Computed values

hydroxylated MgO(111) (13.1 bridging OH/nm²), C atom (in C6H18HfN3; bonded to 3 H and N; one of 6 alike) of the adsorbed product of the step O-H* + Hf(NMe2)4 → O-Hf(NMe2)3* + HNMe2, coverage 1.09 per nm² / PBEsol ΔSCF on r2SCAN+rVV10 geometries (remark: not checked against measurements; the product may have lower forms) / core-level shift of C 1s, referenced to C bonded to 3 H and N in isolated Hf(NMe2)4, mean of 8 such atoms: -2.67 eV